First-principles data

Crystal, Symmetry, Case, Functional, Remark, Integrated spin magnetization in the atom's Voronoi volume [electrons]
monoclinic HfO2, P21/c, "S on O's site next to Y on Hf's site, charge 0, spin 1/2, on the O site with 3 Hf at a mean 2.08 Å, about C1 symmetry, nucleus: Y with 6 O at 2.16 to 2.32 Å and 1 S at 2.90 Å, part of the defect, 2.9 Å from the atom with the most spin", r2SCAN on HSE06 geometries, this charge is never the stable one, 0.020
4H-SiC, P63mc, "Al on Si's site next to B on Si's site, 4H polytype, charge -1, spin 1/2, on the hexagonal site of Si and the quasi-cubic site of Si, about Cs symmetry, nucleus: Si with 4 C at 1.85 to 1.90 Å, 1.86 Å from the atom with the most spin, mean of 2 alike", r2SCAN on HSE06 geometries, -, 0.004